First-principles data

When CaMn4O5 in I4/m is calculated with r²SCAN+U, the computed lowest direct bandgap is 2.53 eV. We ran r²SCAN on CdIn2HfN4 in I-42m and found that its B_0 is 141 GPa. We ran r²SCAN on orthorhombic Sc3CaO5 in Cmcm and found that its heat of formation is -3.57 eV per atom. We ran r²SCAN on rhombohedral MoV7Nb3Zr in R3m and found that its mass per unit volume is 7.28 g/cc, its E_coh is 5.30 eV per atom and its DOS(E_F) is 1.414 per eV per atom. We ran r²SCAN+rVV10 on rhombohedral ZnCuTmS3 in R3m and found that its heat of formation is -1.40 eV per atom. When triclinic AlNa4K2O3 in P-1 is calculated with r²SCAN, the heat of formation is -1.43 eV per atom. We ran r²SCAN+U on tetragonal cupric oxide in I41/acd and found that its net magnetic moment μ is 0.00 μB per atom. We ran r²SCAN on tetragonal CuNiDySi2 in P4/nmm and found that its modulus of rigidity is 77 GPa and its elastic modulus is 194 GPa. We ran r²SCAN on orthorhombic barium digermanate in Cmce and found that its lattice thermal conductivity along the most conductive direction at 300 K (BTE, r2SCAN) is 6.52 W/m-K. When RhPt2 in P-3m1 is calculated with r²SCAN+D3 (remark: the magnetic order is undecided), the net magnetic moment μ is 0.00 μB per atom. When hexagonal Rh9La3SiB5 in P-6m2 (spin-orbit: if heavy) is calculated with anisotropic Eliashberg theory in r²SCAN, the anisotropic Eliashberg Tc with the r2SCAN functional (incl. SOC correction, if any) is 1.2 K. We ran r²SCAN+U on CdI2-type nickel dioxide and found that its mass per unit volume is 4.89 g/cc and its signed distance to the hull of all other phases (positive above) is 144 meV/atom. When BaMn2Te6 in I4/mmm is calculated with r²SCAN+rVV10, the minimum ħω_p over polarizations is 0.05 eV, the ratio of the second-largest to the largest principal plasma energy is 1, the α_sol (flat surface) is 42 %, the daylight transmittance at a film thickness of 10 nm is 82 %, the localized surface plasmon resonance quality factor −ε_1/ε_2 at 633 nm is 1.74 and the power reflection coefficient at 633 nm is 65 %. When CsCl-type ruthenium monosilicide in Pm-3m is calculated with r²SCAN, the line resistivity at 8 nm linewidth and 300 K (square cross-section, r2SCAN with any spin-orbit coupling correction) is 24.8 micro-ohm cm, the r2SCAN Drude scattering time τ of electrons at 300 K, including any SOC correction is 32.6 fs, the Ziman resistivity ρ_e-ph at T = 77 K (r²SCAN plus SOC correction, if any) is 0.63 micro-ohm cm, the plasma frequency (r2SCAN, with any SOC correction) is 5.74 eV, the (1/ρ)(dρ/dT) of the phonon-limited resistivity at 300 K in r2SCAN with any SOC correction is 0.381 % per K and the ratio of worst-direction to best-direction resistivity in r2SCAN, after any SOC correction is 1.00. We ran r²SCAN on MoTc2C2 in P-6m2 and found that its net magnetic moment μ is 0.00 μB per atom. When cubic mercury ferrite in Fd-3m is calculated with r²SCAN+U, the B_0 is 165 GPa.